Simulation summary

[DD-PBE0] a-In-Ga-O (In:Ga = 2:1) containing an H_i defect, 180-atom sample no. 6, Fermi level at the conduction band minimum, against ½H2 (remark: a learned potential made the glass; not checked against measurements): minimum formation energy among the sites for charge +1 = -0.93 eV, minimum formation energy across sites in the -1 charge state, excluding non-hydride configurations at -1 = 0.48 eV, formation energy of a hydroxyl with two nearby trapped electrons at the most stable site in charge state -1 = -0.54 eV
[r2SCAN+rVV10] OH-terminated α-cristobalite SiO2(101), 4.9 single SiOH/nm², reaction O-Hf(NEtMe)3* + O3 → O-Hf(NEtMe)2(NMeCHMe-OOOH)* (oxidant's insertion; following O-H* + Hf(NEtMe)4 → O-Hf(NEtMe)3* + HNEtMe; the grafted Hf is bonded to one O and one OH of the surface), 1.63 nm² cell (remark: not checked against measurements; a higher saddle may lie on the way; a spin crossing wasn't calculated; one determinant describes ozone poorly): apparent barrier referenced to separated reactants = -1.18 eV, ΔE‡_rev (referenced to an intermediate) = 1.40 eV
[PBEsol on r2SCAN+rVV10 geometries] substrate-free HfO2 film with a thickness of 8 cation layers, cut parallel to the (011) plane of the polar Pca21 crystal, polar axis c, with 1 HCl taken up on each face per 37 Å² cell (remark: not checked against measurements; includes the effect of the field from its faces' net charge; it may have no barrier to the lower form; only metastable): surface excess energy per unit area relative to the parent crystal and gaseous HCl at 0 K, averaged over both sides = 0.791 J/m^2, energy with respect to the bulk monoclinic (P21/c) phase and isolated HCl at 0 K = 289.1 meV per cation
[r2SCAN meta-GGA] a-InGaZnO (In:Ga:Zn = 1:1:4), 11 O atoms (those within 4 Å of the defect) at interstitial H (charge -1; as H on metal; nearest metals Zn at 1.7 Å, In at 2.0 Å, Zn at 2.4 Å, Zn at 3.1 Å and Ga at 3.3 Å) (remark: not checked against measurements; a learned potential made the glass; usually not the lowest form at this charge; without the cell's charged background, about 0.2 eV higher per unit of positive charge): mean initial-state ΔEB(O 1s) relative to the same atoms with no defect = 0.00 eV
[transition-state theory on optB88-vdW//r2SCAN+rVV10] amorphous Si3N4 with 4.3 NH2 and 4.3 NH per nm², bis(tert-butylimido)bis(dimethylamido)molybdenum adsorbed on a full inhibitor layer of butanal (bound by butanal → C4H8O*; 0.9 per nm²), 1.16 nm² cell (remark: not checked against measurements; crowded by its periodic images; one patch of a glass that a learned potential made; the slab has a lower form; with estimated vibrations): molecular desorption activation energy from the local Arrhenius slope at 250 °C = 1.50 eV, log10(k_des/s⁻¹) for molecular desorption at 150 °C = 1.8, log10(k_des/s⁻¹) for molecular desorption at 250 °C = 5.3, log10(k_des/s⁻¹) for molecular desorption at 350 °C = 7.6
[r2SCAN ΔSCF on r2SCAN+rVV10 geometries] hydroxylated α-Al2O3 (0001) facet with bridge-bonded OH at a surface concentration of 15.3/nm², F atom (bonded to Mo) of intact adsorbed MoF6, coverage 0.73 per nm² (remark: its lab check passed, but had no case like this; a bond of the surface opens; less sure, as electrons probably drifted into a level that the hole pulls down; a charge-transfer final state, so the main line may lie higher): EB(F 1s) (adsorbate-free surface E_vac = 0, calibrated to one experimental line) = 689.37 eV
[r2SCAN-D4//ωB97X-D3(BJ)] dissociative electron capture by gaseous SO2Br to give SO2 + Br⁻ (remark: not checked against measurements): thermodynamic threshold (T = 0 K) = -2.86 eV
[rev-vdW-DF2] HfP2 (Pnma): nearest Hf–P separation = 2.671 angstrom, minimum P-P distance = 2.368 angstrom
[r2SCAN+rVV10] free-standing (001) slab of monoclinic (P21/c) ZrO2 with 6 cation layers, with 1 × (3 O replaced by 2 N) on each face per 27 Å² cell (remark: not checked against measurements; rough): triplet energy relative to the singlet = 3.7 eV
[RPBE//rev-vdW-DF2] cyclo[C(CH2CH3)CH2CH2CH2CH2] adsorbed on Ru(10-15) (remark: the same calculation in rev-vdW-DF2 missed its lab check): formation energy with CH4(g) and H2(g) as reference states = 6.43 eV
[r2SCAN with half a core hole] amorphous InGaZnO4 with a low mass density of 5.53 g cm⁻³, O atom (neighbours In at 2.08 Å (which has 5 O), In at 2.12 Å (5 O), In at 2.33 Å (6 O), In at 2.34 Å (6 O)), defect-free, quenched sample 1, 1 eV broadening, energy scale calibrated to ZnO's measured peak (remark: such values missed their lab check; a learned potential made the glass): O K-edge onset energy (σ = 0.25 Mb) = 531.27 eV, E_centroid (O K-edge XAS, 528–548 eV) = 538.47 eV, X-ray absorption peak energy Ep (O K edge, 1st of 3 peaks) = 533.2 eV, energy position of oxygen K-edge XANES peak 2 of 3 = 537.8 eV, O K-edge absorption peak energy (3rd of 3 peaks) = 540.7 eV
[ωB97X-D3(BJ)] transition state of the gas-phase ligand metathesis of MoF5 with BH3 yielding MoHF4 and BH2F, doublet path, step 2 of 2: scissile Mo–F bond distance = 2.66 angstrom, molybdenum-fluorine bond order from Mayer analysis for the bond that the reaction breaks = 0.12, scissile B–H bond distance = 2.20 angstrom, boron-hydrogen bond order from Mayer analysis for the bond that the reaction breaks = 0.04, r_Mo–H (bond formed during the reaction) = 1.67 angstrom, Mo-H MBO (bond formed on reaction) = 0.92
[PBEsol on rescaled r2SCAN geometries] IrSi (Pnma), C trapped at a vacancy of Si, C next to 4 Ir, including the vacancy's formation, C taken from diamond, removed Si referred to the pure element (remark: not checked against measurements): dissolution energy neglecting zero-point vibrations = 4.18 eV
[PBEsol on r2SCAN geometries] hexagonal TaSi2 (P6_222), W interstitial (remark: not checked against measurements): dissolution energy of W, referenced to bulk W = 5.71 eV
[rev-vdW-DF2] phenol adsorbed on bare NiAl(110), coverage 1.08 per nm², intact (remark: the same calculation in r2SCAN+rVV10 missed its lab check): adsorption energy, defined as E(adsorbate/surface) − E(surface) − E(free adsorbate) = -0.69 eV
[DFT (PBEsol)] otherwise H-covered Si(001)-2×1, with its top layer of Ge, band of the wag of BH2 bonded to two Ge (one mode per cell) at the reacting site after the step B2H6(g) → BH3* + BH3(g) (at the two atoms of one dimer (bare Ge and bare Ge)), 2.4 nm² cell (remark: not checked against measurements; the product may have lower forms): infrared intensity I⊥ (per cell, field perpendicular to the surface plane) = 0.8 km/mol
[transition-state theory on ωB97M(2)//PBE0-D3(BJ)] gas-phase reaction Ir(iPr-amd)3 + H2O → Ir(OH)(iPr-amd)2 + HiPr-amd, iPr-amd: N,N'-diisopropylacetamidinato (remark: not checked against measurements; the saddle lies below the separated products; the barrier from the reactants' complex may be much higher): log10 of the pseudo-first-order rate coefficient (s⁻¹) at 200 °C under 100 Pa of the co-reactant = -8.4, log10 of the pseudo-first-order rate coefficient (s⁻¹) at 300 °C under 100 Pa of the co-reactant = -6.6, log10 of the pseudo-first-order rate coefficient (s⁻¹) at 400 °C under 100 Pa of the co-reactant = -5.2
[CCSD(T)//ωB97X-D3(BJ)] gaseous 1-C4H8, name: 1-butene: IP_vert = 9.92 eV, adiabatic IP = 9.55 eV
[binary-encounter-Bethe (BEB) theory on Hartree-Fock orbitals with an ωB97M-V threshold] gaseous W(CO)5(NH3), name: amminepentacarbonyltungsten (remark: not checked against measurements; its ionization threshold is unsure; Hartree-Fock's electronic state may differ from DFT's): electron-impact total ionization cross section (TICS) at 50 eV = 19.7 Å², electron-impact total ionization cross section (TICS) at 70 eV = 21.6 Å², electron-impact total ionization cross section (TICS) at 100 eV = 21.7 Å², electron-impact total ionization cross section (TICS) at 200 eV = 18.1 Å², electron-impact total ionization cross section (TICS) at 500 eV = 11.1 Å², electron-impact total ionization cross section (TICS) at 1000 eV = 6.87 Å²
[rev-vdW-DF2] cyclo[CCH(O)CHCHCHCH]* + O* → cyclo[CCH(O)CCHCHCH]* + OH* on Mo(111): TS C···H distance (bond cleavage) = 1.43 angstrom, transition-state H–O distance for the bond being formed = 1.17 angstrom, modulus of the imaginary harmonic frequency of the transition structure on a rigid slab = 1243 1/cm, net atomic Bader charges summed over the adsorbate in the transition state = -2.63 e, ZPE difference between transition state and initial state = -0.13 eV
[rev-vdW-DF2//r2SCAN+rVV10] H2Se adsorbed on monolayer MoS2 (freestanding), coverage 0.72 per nm², intact (remark: not checked against measurements): adsorption energy, defined as E(adsorbate/surface) − E(surface) − E(free adsorbate) = -0.19 eV
[ωB97M-V//ωB97X-D3(BJ)] gaseous Ga(SiH3), name: (silyl)gallium: GS spin multiplicity = 1
[ωB97M-V/C-PCM//B3LYP-D4] the aqueous cleavage of the Si-O bond of SiF3-OSi(OH)3 (a cluster model of SiO2) by OH⁻, 3 further explicit waters, etchant at 1 mol/L, associative path (remark: this method missed its lab check; the vibrations don't confirm a saddle): Gibbs free energy of the first transition state (Si-O bond formation and H transfer) relative to the separated reactants at 25 °C = -22.8 kJ mol⁻¹
[r2SCAN+rVV10] PdCl2 (bulk) (Pnnm), etch reaction PdCl2(s) + 2 NH3(g) → PdCl2(NH3)2(g): overall energy of reaction per atom etched = -0.80 eV